Simulation summary

r²SCAN+rVV10 predicts that RbFeTe2 (space group Cccm) has a net magnetic moment of 0.00 μB/atom. DFT (r2SCAN) gives divanadium pentoxide (V₂O₅) (space group I2₁3, #199) a net magnetic moment of 0.00 μB/atom. DFT-PBE gives Rb2ZrSe3 (space group Cmc21) a net magnetic moment of 0.00 μB/atom. r²SCAN+U gives Mn1 Nd1 O6 Re1 (space group Pc, #7) (remark: 4f moments left out) a net magnetic moment of 0.00 μB/atom.